Calculated properties

At the optB86b-vdW on r2SCAN geometries level, vacancy-mediated migration of Ga in OsAl (space group Pm-3m) (Os-substitutional, in a pair with V_Os, rich limits at Δμi = 0 or zero vacancy formation energy, whichever is reached first, without other compounds) (remark: the same calculation in r2SCAN missed its lab check; an upper bound; diffusion in real samples may be far faster) shows an activation energy of diffusion with equilibrium vacancies (Os-rich) of 4.08 eV and an activation energy of diffusion with equilibrium vacancies (Al-rich) of 3.34 eV.
According to optB86b-vdW on r2SCAN geometries, vacancy-mediated migration of Au in zirconium disilicide (space group Cmcm) (on Zr's site, paired with a Zr vacancy, axes c < a < b, rich limits from the pure elements or spontaneous vacancy formation, competing phases ignored) (remark: the same calculation in r2SCAN missed its lab check; diffusion in real samples may be far faster) has an activation energy of diffusion with equilibrium vacancies (Zr-rich) of 6.86 eV and an activation energy of diffusion with equilibrium vacancies (Si-rich) of 4.85 eV.
According to optB86b-vdW on r2SCAN geometries, Sb migration by the vacancy mechanism in Ir (space group Fm-3m) (on Ir's site, paired with a vacancy of Ir) (remark: the same calculation in r2SCAN missed its lab check on differences between solutes) has an activation energy of diffusion with equilibrium vacancies of 3.77 eV and an activation energy of diffusion at a fixed vacancy concentration of 2.01 eV.
At the optB86b-vdW on r2SCAN geometries level, vacancy-mediated migration of Bi in hafnium mononitride (space group Fm-3m) (N-substitutional, in a pair with V_N, rich limits at Δμi = 0 or zero vacancy formation energy, whichever is reached first, without other compounds) (remark: the same calculation in r2SCAN missed its lab check; diffusion in real samples may be far faster) shows an activation energy of diffusion with equilibrium vacancies (Hf-rich) of 2.75 eV and an activation energy of diffusion with equilibrium vacancies (N-rich) of 4.41 eV.